Calculated properties

CsLiI2 (Immm), neutral Cs monovacancy, vs. pure elements, 32 atoms/cell; PET-OMat-S (machine-learned potential); defect formation energy: 3.15 eV
Cu2ZnO4 (R3m), neutral O vacancy (site 1 of 4), 28-atom cell, from the pure elements; GGA-PBEsol; defect formation energy: 0.48 eV
ZrCu4Zn (F-43m), neutral Zr-on-Cu antisite, vs. pure elements, 24 atoms/cell; r2SCAN meta-GGA; defect formation energy: 2.32 eV
SrCaAuSi3 (Fmmm), neutral Ca-on-Sr antisite, vs. pure elements, 24 atoms/cell; MS-B86bl (remark: doubtful: it includes the strain energy of another functional's geometry); defect formation energy: -0.02 eV
BaMo6Te8 (R-3), neutral Te monovacancy (4-fold site), vs. pure elements, 30 atoms/cell; GGA-PBEsol; defect formation energy: 2.94 eV
PtS2, neutral S monovacancy in a sheet, S-rich case, periodic cell with 36 atoms; HSE06 hybrid DFT; defect formation energy: 1.99 eV
YRhGe (Pnma), neutral H interstitial, 24-atom cell, from the pure elements; PET-OMAD-S (machine-learned potential); defect formation energy: -0.29 eV
VTa4NbC6 (P-3m1), neutral vanadium-on-Ta antisite (site 1 of 2), vs. pure elements, 48 atoms/cell; GGA-PBEsol; defect formation energy: 0.48 eV